Computed values

gaseous SiEtCl2, name: dichloro(ethyl)silicon / G0W0@ωB97X-D3(BJ)//ωB97X-D3(BJ) (remark: not checked against measurements) / binding energy of occupied level 1 (counted from the highest, with levels of like energy grouped) 8.7 eV / binding energy of occupied level 2 (counted from the highest, with levels of like energy grouped) 11.4 eV / binding energy of occupied level 3 (counted from the highest, with levels of like energy grouped) 11.8 eV / binding energy of occupied level 4 (counted from the highest, with levels of like energy grouped) 12.1 eV / binding energy of occupied level 5 (counted from the highest, with levels of like energy grouped) 12.6 eV / binding energy of occupied level 6 (counted from the highest, with levels of like energy grouped) 13.0 eV
abstraction reaction Ni(TMEDA)Cl2 + NH2 -> Ni(CH3N(CH3)CH2CHN(CH3)CH3)Cl2 + NH3 (gas phase), tmeda: tetramethylethylenediamine / ωB97X-D3(BJ) (remark: spin-contaminated) / reaction entropy at 298 K and 1 bar 16.0 J/(mol K) / zero-point contribution to the reaction enthalpy 3.5 kJ/mol
beryllium- and tin-codoped wurtzite AlN, with 4.17% and 4.17% of cation sites occupied, respectively, 0 GPa, one Al44Be2Sn2N48 quasirandom supercell, spatially uniform +P to −P switching through P6_3/mmc / DFT (r2SCAN) (remark: not checked against measurements) / switching barrier 255.1 meV per formula unit / energy of the reversed state relative to the start, with the dopants left in place 1.5 meV per formula unit / spontaneous polarization (half the charge switched along c) 134.5 μC/cm²
bilayer of H-WSeTe (Se-W-Te from the bottom) in AbA CbC stacking, bottom-up stacking notation, uppercase anions / DFT (LDA) (remark: not checked against measurements) / energy relative to AbA BaB stacking 49.28 meV per unit cell / interlayer spacing between the facing atomic planes 3.395 Å / electrostatic potential step (vacuum above minus below) 1185.3 mV / interlayer shear mode of rigid layers 8.0 cm-1 / interlayer breathing mode of rigid layers 20.2 cm-1
GeCl4 + CH3C(O)OH → GeCl3OC(CH3)(O) + HCl (gas-phase protonolysis) / CCSD(T)//ωB97X-D3(BJ) (remark: the same calculation in ωB97M-V missed its lab check on activation energies; its basis overbinds saddles with such heavy atoms, so the barrier is probably too low) / activation enthalpy at 298 K (from separated reactants, singlet path) 66.6 kJ/mol
alpha-cristobalite SiO2 (101) surface carrying 4.9 × 10¹⁴ single silanols/cm², band of the antisymmetric C-H stretch of CH3 bonded to Si (6 modes per cell) at the reacting site before the step O-SiMe3* + SiH2(NEt2)2 → O-SiH2(NEt2)* + SiMe3(NEt2) (earlier: SiMe3(NMe2) binds at O-H and loses NMe2 as HNMe2), cell area 1.6 nm² / DFT (PBEsol) (remark: not checked against measurements; rough, from few k-points) / infrared intensity (per cell, summed over both in-plane directions) 15 km/mol
GaAl7N8 [Cm], Au on Al's site, an ordered alloy, on the 2a site with 4 N neighbours at a mean 1.90 Å, with the pure elements as reservoirs / hybrid DFT (HSE06) (remark: not checked against measurements) / formation energy with Fermi level in mid gap 8.03 eV / most stable charge with Fermi level in mid gap -1 e / formation energy with Fermi level at valence band top (charge +1) 7.70 eV / formation energy with Fermi level at valence band top (charge 0) 8.76 eV / formation energy with Fermi level at valence band top (charge -1) 10.65 eV / formation energy with Fermi level at valence band top (charge -2) 13.37 eV
C [Fd-3m], Mg on C's site next to interstitial C, charge -1, C1 but nearly Cs symmetry, local vibrational mode: the highest of 2 found about its light atoms, mostly of atoms other than the defect's C / HSE06 at r²SCAN's lattice / harmonic wavenumber 1896 cm-1
Si3H8* dissociation to SiH3SiHSiH3* + H* on the (111) face of Si-terminated CoSi2 carrying 3.6 CO per nm², surface cell area 1.12 nm² / harmonic transition-state theory on optB88-vdW//rev-vdW-DF2 (remark: the same calculation in rev-vdW-DF2 missed its lab check on clean surfaces' barriers) / log10 of the forward rate constant in s⁻¹ (200 °C) 6.4 / log10 of the forward rate constant in s⁻¹ (300 °C) 7.4 / log10 of the forward rate constant in s⁻¹ (400 °C) 8.1
COH(ads) → CO(ads) + H(ads) on Al/Cu-terminated η2-CuAl(001) in the b < c < a axis setting / r²SCAN+rVV10//rev-vdW-DF2 (remark: not checked against measurements) / reaction energy (each species adsorbed separately) -0.75 eV
reaction Al(CH3CH(CH2)CH3)3* → Al(CH3CH(CH2)CH3)2* + CH3CH(CH2)CH3* on Al/Sc-terminated Al3Sc(111) precovered with 2.0 (MeCp) per nm², surface cell area 2.03 nm² / harmonic transition-state theory on optB88-vdW//rev-vdW-DF2 (remark: the same calculation in rev-vdW-DF2 missed its lab check on clean surfaces' barriers; the surface itself rearranges; may be too fast, as any rise to the separated fragments isn't counted) / log10 of the forward rate constant in s⁻¹ (200 °C) 7.8 / log10 of the forward rate constant in s⁻¹ (300 °C) 8.5 / log10 of the forward rate constant in s⁻¹ (400 °C) 9.0
Ge(001)-(2×1), bare except at the reaction site, reaction Ga(CH3)2* → GaCH3* + CH3* (decomposition of an adsorbed fragment; the group's CH3 moves to a surface Ge atom that is three or more bonds from its site, and its Ga atom bonds to a surface Ge atom that is bonded to its site) at neighbouring atoms of two dimers in one row (Ge-Ga(CH3)2 and Ge-CH3), 2.56 nm² surface cell / rev-vdW-DF2//r²SCAN+rVV10 (remark: not checked against measurements; the surface rearranged as it relaxed) / reaction energy -0.34 eV / reaction energy (to the product, at the best site found) -0.64 eV